First-principles data

Mn2HfSnO6 (R3, no. 146) | LDA+U | conduction-band effective mass: 0.35 m0